First-principles data

r2SCAN+rVV10 predicts that kagome KV3Sb5 has an elastic constant (C11) of 117 GPa, an elastic constant (C12) of 54.2 GPa, an elastic constant (C13) of 11.1 GPa, an elastic constant (C33) of 34.1 GPa and an elastic constant (C44) of 3.8 GPa.
r2SCAN+rVV10 predicts that tetragonal ZnMnIn4Se8 (P-4) has an elastic constant (C16) of 0.0 GPa.
r2SCAN gives LiTa3O8 (C2/c) an elastic constant (C46) of 8.8 GPa.
r2SCAN gives cubic Y2C (Fd-3m) an elastic constant (C11) of 95.1 GPa, an elastic constant (C12) of 51.6 GPa and an elastic constant (C44) of 53.8 GPa.
r2SCAN predicts that trigonal Y3P2Te (P-3m1) has an elastic constant (C11) of 152 GPa, an elastic constant (C12) of 39.8 GPa, an elastic constant (C13) of 51.7 GPa, an elastic constant (C33) of 137 GPa, an elastic constant (C44) of 65.9 GPa and an elastic constant (C14) of 18.0 GPa.
r2SCAN predicts that hexagonal PrPdP (P63/mmc) has an elastic constant (C11) of 209 GPa, an elastic constant (C12) of 94.5 GPa, an elastic constant (C13) of 74.1 GPa, an elastic constant (C33) of 150 GPa and an elastic constant (C44) of 46.9 GPa.
r2SCAN gives cubic Y4Sn3 (I-43d) an elastic constant (C11) of 133 GPa, an elastic constant (C12) of 29.0 GPa and an elastic constant (C44) of 31.6 GPa.
r2SCAN gives triclinic BaTi6O13 (P-1) an elastic constant (C11) of 225 GPa, an elastic constant (C12) of 87.5 GPa, an elastic constant (C13) of 87.1 GPa, an elastic constant (C22) of 278 GPa, an elastic constant (C23) of 87.2 GPa and an elastic constant (C33) of 219 GPa.
r2SCAN predicts that Y4RuZn3 (Pmmm) has an elastic constant (C44) of 21.3 GPa, an elastic constant (C55) of 47.9 GPa and an elastic constant (C66) of 48.6 GPa.
r2SCAN gives cubic TiFeNiGa (F-43m) an elastic constant (C11) of 246 GPa, an elastic constant (C12) of 129 GPa and an elastic constant (C44) of 114 GPa.
r2SCAN gives orthorhombic La2Zn2In3 (Cmcm) an elastic constant (C11) of 113 GPa, an elastic constant (C12) of 31.3 GPa, an elastic constant (C13) of 45.6 GPa, an elastic constant (C22) of 126 GPa, an elastic constant (C23) of 27.7 GPa and an elastic constant (C33) of 105 GPa.
r2SCAN+rVV10 gives monoclinic C8H12Br2Se (C2/c) an elastic constant (C44) of 4.9 GPa, an elastic constant (C55) of 5.5 GPa, an elastic constant (C66) of 9.8 GPa, an elastic constant (C15) of 2.0 GPa, an elastic constant (C25) of -0.1 GPa and an elastic constant (C35) of -0.8 GPa.
r2SCAN predicts that orthorhombic Hf2TiIrAu2Al3 (Amm2) has an elastic constant (C11) of 238 GPa, an elastic constant (C12) of 129 GPa, an elastic constant (C13) of 127 GPa, an elastic constant (C22) of 219 GPa, an elastic constant (C23) of 112 GPa and an elastic constant (C33) of 235 GPa.
r2SCAN predicts that trigonal SrCrTeO6 (P-31c) has an elastic constant (C11) of 233 GPa, an elastic constant (C12) of 115 GPa, an elastic constant (C13) of 54.8 GPa, an elastic constant (C33) of 117 GPa, an elastic constant (C44) of 41.2 GPa and an elastic constant (C15) of 19.9 GPa.
r2SCAN gives D019 WCo3 (P63/mmc) an elastic constant (C11) of 460 GPa, an elastic constant (C12) of 196 GPa, an elastic constant (C13) of 124 GPa, an elastic constant (C33) of 481 GPa and an elastic constant (C44) of 113 GPa.
r2SCAN+U gives monoclinic MnW(PO4)2 (P21/m) an elastic constant (C46) of 6.1 GPa.